First-principles data

| Crystal | Case | Functional | Remark | ¹⁷O C_Q [MHz] | EFG asymmetry parameter η |
|---|---|---|---|---|---|
| non-crystalline InGaZnO$_{4}$ | O atom (bonded to 2 Ga and 1 Zn; 3.67 Å from the defect) at interstitial H (charge -1; as H on metal; nearest metals Zn at 1.7 Å, Ga at 1.8 Å, Zn at 2.7 Å, Ga at 2.9 Å and Zn at 3.0 Å) | r2SCAN | such values missed their lab check; a learned potential made the glass; usually not the lowest form at this charge | 5.38 | 0.43 |